{"compound": "HfZrO4(110) (P-1) [baddeleyite (110)]/MgF2(101) (P42/mnm)", "method": "r2SCAN+rVV10 with HSE06 band edges", "valence band offset (HfZrO4 relative to MgF2) [eV]": 2.65, "conduction band offset (HfZrO4 relative to MgF2) [eV]": -1.61}
{"compound": "Sc2Si2O7(010) (C2/m)/SnS(100) (Pnma)", "method": "r2SCAN+rVV10 with HSE06 band edges", "valence band offset (Sc2Si2O7 relative to SnS) [eV]": -2.89, "conduction band offset (Sc2Si2O7 relative to SnS) [eV]": 2.27}
{"compound": "PbTiO3(210) (P4mm)/LaP(100) (Fm-3m)", "method": "r2SCAN+rVV10 with HSE06 band edges", "valence band offset (PbTiO3 relative to LaP) [eV]": -2.08, "conduction band offset (PbTiO3 relative to LaP) [eV]": 0.71}
{"compound": "RbAlF4(001) (P4/mbm)/MgTe(10-10) (P63mc)", "method": "r2SCAN+rVV10 with HSE06 band edges", "valence band offset (RbAlF4 relative to MgTe) [eV]": -1.09, "conduction band offset (RbAlF4 relative to MgTe) [eV]": 5.46}
{"compound": "Sr3V2O8(0001) (R-3m)/Nb2O5(100) (C2/c)", "method": "r2SCAN+rVV10 with HSE06 band edges", "valence band offset (Sr3V2O8 relative to Nb2O5) [eV]": 0.53, "conduction band offset (Sr3V2O8 relative to Nb2O5) [eV]": 1.66}
{"compound": "ZnGeAs2(100) (I-42d)/AlGaAs2(001) (P-4m2) [zincblende (100)], fit 3", "method": "r2SCAN+rVV10", "remark": "not checked against measurements", "valence band offset (ZnGeAs2 relative to AlGaAs2) [eV]": 0.38, "conduction band offset (ZnGeAs2 relative to AlGaAs2) [eV]": -0.40}
{"compound": "I-42d AgInS2(101) on I-42d MgSiAs2(101), fit 2", "method": "HSE06 hybrid DFT", "remark": "this method missed its lab check", "valence band offset (AgInS2 relative to MgSiAs2) [eV]": 0.06, "conduction band offset (AgInS2 relative to MgSiAs2) [eV]": -0.23}
{"compound": "F-43m GaSb(110) on P-4m2 CdZnTe2(100) [zincblende (110)], fit 2", "method": "r2SCAN+rVV10", "remark": "not checked against measurements", "valence band offset (GaSb relative to CdZnTe2) [eV]": 0.65, "conduction band offset (GaSb relative to CdZnTe2) [eV]": -0.17}
{"compound": "GdGaO3(100) (Pnma)/CuAlS2(110) (I-42d)", "method": "r2SCAN+rVV10 with HSE06 band edges", "remark": "4f levels left out", "valence band offset (GdGaO3 relative to CuAlS2) [eV]": -2.86, "conduction band offset (GdGaO3 relative to CuAlS2) [eV]": -0.17}
{"compound": "La2Hf2O7(110) (Fd-3m)/ZnTe(110) (F-43m)", "method": "r2SCAN+rVV10 with HSE06 band edges", "valence band offset (La2Hf2O7 relative to ZnTe) [eV]": -2.30, "conduction band offset (La2Hf2O7 relative to ZnTe) [eV]": 1.57}
{"compound": "Fm-3m ZrO2(110) on P3121 Te(10-10)", "method": "r2SCAN+rVV10 with HSE06 band edges", "valence band offset (ZrO2 relative to Te) [eV]": -2.46, "conduction band offset (ZrO2 relative to Te) [eV]": 2.12}
{"compound": "Ga2AsP(112) (P-4m2) [zincblende (110)]/CuInS2(110) (I-42d), fit 2", "method": "HSE06 hybrid DFT", "remark": "not checked against measurements", "valence band offset (Ga2AsP relative to CuInS2) [eV]": 0.30, "conduction band offset (Ga2AsP relative to CuInS2) [eV]": 0.88}
{"compound": "BaCu2O2(001) (I41/amd)/GeTe(100) (Fm-3m)", "method": "r2SCAN+rVV10 with HSE06 band edges", "valence band offset (BaCu2O2 relative to GeTe) [eV]": -1.61, "conduction band offset (BaCu2O2 relative to GeTe) [eV]": 0.69}
{"compound": "MgF2(100) (P42/mnm)/CrN(100) (Fm-3m)", "method": "r2SCAN+rVV10 with HSE06 band edges", "valence band offset (MgF2 relative to CrN) [eV]": -7.20, "conduction band offset (MgF2 relative to CrN) [eV]": 0.81}
{"compound": "CuInSe2(101) (I-42d)/ZnSnAs2(101) (I-42d), fit 2", "method": "r2SCAN+rVV10", "remark": "this method missed its lab check", "valence band offset (CuInSe2 relative to ZnSnAs2) [eV]": -0.06, "conduction band offset (CuInSe2 relative to ZnSnAs2) [eV]": -0.32}
{"compound": "ZnSnP2(100) (I-42d)/ZnS(100) (F-43m), fit 2", "method": "r2SCAN+rVV10 with HSE06 band edges", "remark": "not checked against measurements", "valence band offset (ZnSnP2 relative to ZnS) [eV]": 1.58, "conduction band offset (ZnSnP2 relative to ZnS) [eV]": -0.10}
{"compound": "CdZnTe2(112) (P-4m2) [zincblende (110)]/CdSe(110) (F-43m), fit 2", "method": "r2SCAN+rVV10 with dielectric-dependent hybrid r2SCAN band edges", "remark": "not checked against measurements", "valence band offset (CdZnTe2 relative to CdSe) [eV]": 0.94, "conduction band offset (CdZnTe2 relative to CdSe) [eV]": 0.99}
{"compound": "I-42d AgGaTe2(110) on I-42d AgAlTe2(110)", "method": "r2SCAN+rVV10", "remark": "not checked against measurements", "valence band offset (AgGaTe2 relative to AgAlTe2) [eV]": 0.25, "conduction band offset (AgGaTe2 relative to AgAlTe2) [eV]": -0.72}
{"compound": "MgO(100) (Fm-3m)/CaMg2Sb2(10-11) (P-3m1)", "method": "r2SCAN+rVV10 with HSE06 band edges", "valence band offset (MgO relative to CaMg2Sb2) [eV]": -2.92, "conduction band offset (MgO relative to CaMg2Sb2) [eV]": 2.60}
{"compound": "CdCl2(0001) (R-3m)/CaMoO4(112) (I41/a)", "method": "r2SCAN+rVV10 with HSE06 band edges", "valence band offset (CdCl2 relative to CaMoO4) [eV]": -0.10, "conduction band offset (CdCl2 relative to CaMoO4) [eV]": -0.06}
{"compound": "La2Hf2O7(110) (Fd-3m)/Te(10-10) (P3121)", "method": "r2SCAN+rVV10 with HSE06 band edges", "valence band offset (La2Hf2O7 relative to Te) [eV]": -2.09, "conduction band offset (La2Hf2O7 relative to Te) [eV]": 3.40}
{"compound": "P-4m2 Si3Ge(110) [diamond structure (100)] on P42/nmc Zn3P2(001)", "method": "r2SCAN+rVV10 with HSE06 band edges", "valence band offset (Si3Ge relative to Zn3P2) [eV]": -0.28, "conduction band offset (Si3Ge relative to Zn3P2) [eV]": -0.63}
{"compound": "YNiBi(100) (F-43m)/BaTiO3(100) (Amm2)", "method": "r2SCAN+rVV10 with HSE06 band edges", "valence band offset (YNiBi relative to BaTiO3) [eV]": 3.62, "conduction band offset (YNiBi relative to BaTiO3) [eV]": 0.33}
{"compound": "ZnSnP2(110) (I-42d)/CdZnTe2(100) (P-4m2) [zincblende (110)]", "method": "r2SCAN+rVV10 with HSE06 band edges", "valence band offset (ZnSnP2 relative to CdZnTe2) [eV]": 0.36, "conduction band offset (ZnSnP2 relative to CdZnTe2) [eV]": 0.55}